Calculated properties

Formula & Space group & Case & Method & Remark & Result \\
\hline
zinc-blende GaAs & F-43m, #216 & nitrogen atom occupying an arsenic lattice site next to a vacant arsenic site (NAs–VAs), charge -1, C1 symmetry, local vibrational mode: the highest of 3 & r²SCAN & - & mode kinetic energy fraction on the defect N 0.94; kinetic energy fraction of the mode localized on a Ga neighbor at 2.05 Å from the defect N 0.02; angle between ⟨110⟩ and the displacement of the defect N atom 15 ° \\
clean GaN(10-10) & - & neutral Si atom on Ga's site, 1.32 nm² cell & HSE06-D3(BJ)//r2SCAN+rVV10 & r2SCAN+rVV10 missed its lab check; the reference has a trapped carrier, so it depends on that one's depth & total-energy difference E$_{surface}$ layer − E$_{6th}$ layer -0.28 eV; E$_{seg}$ (layer 6 → layer 2), negative if favorable -1.24 eV; 6th-to-3rd-layer segregation energy, negative when segregation is favoured -0.27 eV; energy of the atom in the fourth layer relative to the sixth layer -0.37 eV \\
regular Si-N bond near the interface of nitrided SiO2 on Si(001) & - & 1.5 Å into the amorphous SiO2 from interface 1, total charge 0, reaction: Si-N + H2 → Si-H + H-N & HSE & one path at one site in one model; may include a change elsewhere in the stack; the reactants have a lower arrangement; not checked against measurements & forward reaction barrier 1.98 eV; reaction energy, ΔE 0.06 eV \\
surface-hydroxylated α-Al$_{2}$O$_{3}$(0001) with bridge-bonded OH at an areal density of 15.3 nm⁻² & - & band of the O-H stretch of weakly hydrogen-bonded OH bonded to two Al (mixed with the O-H stretch of hydrogen-bonded OH bonded to two Al; one mode per cell) at the reacting site after the step O-H* + MoF6 → O-MoF5* + HF, A$_{cell}$ = 1.4 nm² & r2SCAN+rVV10 & the product may have lower forms & average interatomic distance in the bonds that stretch 0.962 Å; longitudinal Cartesian force constant between the bonded atoms 49.0 eV/Å²; contribution of the assigned motion to the band 58 %; H···F hydrogen-bond length 2.23 Å \\
non-crystalline In–Ga–Zn oxide with [In]:[Ga]:[Zn] = 1:2:1 & - & In atom (bonded to 5 O and 1 H; to 5 O without the defect; 1.90 Å from the defect) at an O vacancy holding one H (charge +1; as H on metal; the missing O was bonded to 1 In and 2 Ga; nearest metals Ga at 1.9 Å, In at 2.0 Å, Ga at 2.9 Å, In at 3.1 Å and Zn at 3.3 Å) & r²SCAN & such values missed their lab check, which had only other elements; a learned potential made the glass; includes a lasting rearrangement of the glass & ¹¹⁵In NMR quadrupolar coupling parameter C_Q 299 MHz; η$_{Q}$ 0.30 \\
Langmuir–Hinshelwood reaction of NH$_{3}$* with Cl* yielding NH$_{2}$* and HCl* on N-terminated epsilon-TaN(10-11) & - & - & r2SCAN+rVV10//rev-vdW-DF2 & the same calculation in rev-vdW-DF2 missed its lab check; freeing the products takes more than this barrier; only an estimate, as no saddle converged; a reactant or product has no intact minimum & E$_{TS}$ − E$_{IS}$, with the reactants adsorbed separately as the initial state 2.14 eV \\
amorphous Si$_{3}$N$_{4}$ surface bearing 4.3 fluorine atoms and 4.3 NH groups per square nanometer & - & etch step (*N)SiF3 + F2(g) → *NF + SiF4(g) (F2 breaking the last Si-N back bond; once the site has reacted with 2 HF), initial d(Si-F) = 1.57, 1.58, 1.58 Å and d(Si-N) = 1.67 Å at the reacting Si, 1.67 Å bond broken, cell area 1.16 nm² & r2SCAN+rVV10 & not checked against measurements; its edge-sharing tetrahedra may be unusually reactive; one patch of a glass that a learned potential made; one site of one small amorphous model; the surface is metastable, as it has a lower form & net energy change from isolated reactants to isolated products -2.90 eV \\
non-crystalline In–Ga–Zn oxide with [In]:[Ga]:[Zn] = 2:2:1 & - & O atom (bonded to 1 In, 1 Ga and 2 Zn; 2.92 Å from the defect) at interstitial H (charge +1; as a hydroxyl; nearest metals Ga at 2.5 Å, Zn at 2.6 Å, In at 2.8 Å, In at 2.8 Å and In at 3.0 Å) & HSE06 on r2SCAN geometries & such values missed their lab check; a learned potential made the glass & ¹⁷O NMR quadrupolar coupling parameter C_Q 2.29 MHz \\
isolated neutral Zr–Xe atom pair & - & lowest-lying state found, unrestricted orbitals & scalar-relativistic r2SCAN & - & N↑ − N↓ at 0.9 Å separation 0.00; N↑ − N↓ at 1 Å separation 2; N↑ − N↓ at 1.1 Å separation 2; N↑ − N↓ at 1.2 Å separation 0.00; N↑ − N↓ at 1.3 Å separation 2; N↑ − N↓ at 1.4 Å separation 4 \\
fluorite CaF$_{2}$ & - & titanium interstitial (Ti$_{i}$) & DD-RSH-CAM & a lower state may be missing; a further charge may be stable; this method missed its lab check & minimum stable charge state 0.00 e \\
W (110), bare & - & reaction [S]* + MoCl5 → Cl* + [S]MoCl4* at a full inhibitor layer of benzenethiol (bound by PhSH → C6H5* + S* + ½ H2; 2.0 per nm²), slab cell with a surface area of 1.48 nm² & optB88-vdW//r2SCAN+rVV10 & not checked against measurements & E(adsorbed products) − E(separated reactants) -2.03 eV; E(separated products) − E(separated reactants) 0.96 eV \\
isolated neutral Tc–Pt atom pair & - & lowest-lying state found, unrestricted orbitals & scalar-relativistic r2SCAN & - & N↑ − N↓ at 0.4 Å separation 3; N↑ − N↓ at 0.45 Å separation 3; N↑ − N↓ at 0.5 Å separation 3; N↑ − N↓ at 0.6 Å separation 3; N↑ − N↓ at 0.7 Å separation 5; N↑ − N↓ at 0.8 Å separation 5 \\
reaction HCl* → Cl* + H* on MnP-type RhSi(011) & - & - & non-spin-polarized r2SCAN+rVV10//rev-vdW-DF2 & the same calculation in rev-vdW-DF2 missed its lab check; these minima needn't be the lowest & activation barrier of the forward step, referenced to the local minimum just before the saddle point 0.110 eV; reverse barrier from the local minimum just after the transition state 1.552 eV \\
loss of one Br atom from adsorbed SiHBr$_{3}$ to the surface, forming SiHBr$_{2}$* and Br*, on Si-terminated Mo$_{3}$Si(110) & - & - & r2SCAN+rVV10//rev-vdW-DF2 & not checked against measurements & reaction energy relative to isolated adsorbed species, without coadsorbate interactions -1.24 eV \\
H-terminated Si(100)-(2×1) (one H per dimer atom) & - & surface Si atom (bonded to 2 Si, and to O and Mo of the adsorbate; 0.1 Å above the adsorbate-free surface's top heavy atom) beside reacted MoO2Cl2 (split into Cl2HMoO (with H from the slab, on Si) and O (on Si)), coverage 0.85 × 10¹⁴ cm⁻² & HSE06 ΔSCF on r2SCAN+rVV10 geometries & its lab check passed, but had no case like this; other products may be lower & Si 2p3/2 XPS binding energy referred to the vacuum level of the surface before adsorption and calibrated to a single measured peak 105.12 eV; binding energy offset of the silicon 2p3/2 photoemission peak from the substrate's own peak 1.21 eV \\
antipolar orthorhombic (Pbca) HfO2 with Sc on 12.5% of the cation sites and compensating vacancies on 3.12% of the O sites & - & stress-free, one quasi-random Hf28Sc4O62 cell & r²SCAN & not checked against measurements & theoretical energy band gap (counting any defect levels) 4.29 eV \\
a-HfO$_{2}$ (6.7 OH nm⁻²) with coadsorbed MoF$_{5}$* + F* from MoF$_{6}$ (one surface O abstracted by Mo in the relaxed structure) & - & reaction MoOF5* + H2 → MoHOF4* + HF, 1.19 nm² slab cell, gas phase at 10 Pa & transition-state theory on rev-vdW-DF2//r2SCAN+rVV10 & not checked against measurements; a higher saddle may lie on the way; an unconfirmed saddle; one patch of a glass that a learned potential made; the precursor's own reaction is doubtful; with estimated vibrations & activation energy of the reaction from the adsorbed state, from the local Arrhenius slope at 250 °C 1.41 eV; log10 of the rate constant from the adsorbed state in s⁻¹ at 250 °C -1.6; log10 of the rate constant of the reverse reaction in s⁻¹ at 250 °C 10.2; log10 of the reactive sticking coefficient at 250 °C -15.0 \\
gaseous Ru(CO)2(PH3) & - & name: dicarbonyl(phosphine)ruthenium & ωB97M-V without VV10//ωB97X-D3(BJ) & - & electric dipole moment 4.90 D \\
diamond-cubic Ge & Fd-3m, #227 & substitutional copper (CuGe), net magnetization 2 μB (q = -1), 1 μB (q = -2) & HSE & the spin is unsure; such values missed their lab check & energy released on relaxing charge state -1 from the equilibrium geometry of charge state -2 to its own 0.04 eV; Huang–Rhys factor S for relaxation in charge state -1 from the geometry of charge state -2 6.3; effective harmonic phonon energy of the q = -1 potential energy curve in the -1/-2 configuration coordinate diagram 6 meV; energy released on relaxing charge state -2 from the equilibrium geometry of charge state -1 to its own 0.06 eV; Huang–Rhys factor S for relaxation in charge state -2 from the geometry of charge state -1 5.8; effective harmonic phonon energy of the q = -2 potential energy curve in the -1/-2 configuration coordinate diagram 11 meV \\
gas-phase ion-pair formation e⁻ + Ge(allyl)Me3 → GeMe3⁺ + allyl⁻ + e⁻ & - & - & B2GP-PLYP-D3(BJ)//ωB97X-D3(BJ) & not checked against measurements & thermochemical threshold at 0 K 8.61 eV \\
a-SiO$_{2}$ & - & one He atom, diffusion bottleneck of a single cell, in an Si9O9 ring, centered 2.24 Å from the closest atom of the guest-free glass, closest contact d(He–O) = 2.34 Å & r2SCAN on r2SCAN+rVV10 geometries & not checked against measurements; a learned potential made the glass & energy barrier for permeation from the gas phase to the highest saddle point on the most favourable path through the glass 0.24 eV; diffusion energy barrier ΔE$_{diff}$ (top of the easiest pathway through the glass, with the lowest-energy site as zero) 0.24 eV \\
InGaZnO4 & P2/m & W on In's site next to a vacancy of Ga, Ga and Zn ordered in rows, charge +2, spin 1, on the In site with 6 O at a mean 2.19 Å, about C1 symmetry, nucleus: O with 1 Ga at 1.88 Å and 1 Zn at 1.98 Å, 3.6 Å from the atom with the most spin & HSE & - & PAW-sphere p spin population of the atom 0.670 electrons \\
diffusion of the O vacancy along the Σ13 (510)[001] symmetric tilt grain boundary in rock-salt MgO & - & Q = 0 & r²SCAN & not checked against measurements; not relaxed in its magnetic state & defect segregation energy with respect to bulk MgO (negative = bound) -0.75 eV \\
amorphous In-Zn mixed oxide with a molar In-to-Zn ratio of 1:2 & - & O atom (of a hydroxyl; neighbours In at 2.09 Å (which has 5 O), In at 2.17 Å (6 O); H at 0.980 Å; 0.98 Å from the defect) at interstitial H (charge +1; as a hydroxyl; nearest metals Zn at 2.3 Å, In at 2.6 Å, In at 2.8 Å, In at 2.9 Å and Zn at 3.2 Å) & LAK on r2SCAN geometries & such values missed their lab check; a learned potential made the glass; the sign means little, as η is near 1 & ¹⁷O NMR quadrupolar coupling parameter C_Q 6.05 MHz; η$_{Q}$ 0.92 \\